r²SCAN run on orthorhombic trimanganese carbide (space group Cmcm) finished: log moment slope with log volume = 1.26, hydrostatic bulk modulus = 106 GPa
r2SCAN+U run on triclinic ferrous pyrophosphate (space group P1̄) finished: log moment slope with log volume = 0.04, hydrostatic bulk modulus = 93.9 GPa
r²SCAN run on tetragonal Cu₄PtPd₅ (space group P4/mmm) finished: log moment slope with log volume = 0.37, hydrostatic bulk modulus = 183 GPa
r²SCAN run on tetragonal AgNi₃Zr₈ (space group P4/mmm) finished: log moment slope with log volume = 5.76, hydrostatic bulk modulus = 119 GPa
r²SCAN run on tetragonal Ga₅FeTi (space group P4/mmm) finished: log moment slope with log volume = 2.12, hydrostatic bulk modulus = 107 GPa
r²SCAN run on tetragonal OsCeSi₃ (space group I4mm) finished: log moment slope with log volume = 2.96, hydrostatic bulk modulus = 120 GPa
r²SCAN run on orthorhombic Mn₄Y₃Ge₄ (space group Immm) finished: log moment slope with log volume = 0.56, hydrostatic bulk modulus = 86.3 GPa
r²SCAN run on orthorhombic Ir₅V₃ (space group Amm2) finished: log moment slope with log volume = 2.81, hydrostatic bulk modulus = 311 GPa
r²SCAN run on cubic AlMn₄CuSe₈ (space group F4̄3m) finished: log moment slope with log volume = 0.51, hydrostatic bulk modulus = 71.0 GPa
r²SCAN run on tetragonal AuCu₂Rh (space group P4/mmm) finished: log moment slope with log volume = 3.60, hydrostatic bulk modulus = 179 GPa
r2SCAN+rVV10 run on tetragonal Y₂Sb (space group I4/mmm) finished: log moment slope with log volume = 3.12, hydrostatic bulk modulus = 61.9 GPa
r2SCAN+rVV10 run on hexagonal ordered NbSe₁.₅S₀.₅ (space group P6̄m2) finished: log moment slope with log volume = 0.93, hydrostatic bulk modulus = 36.6 GPa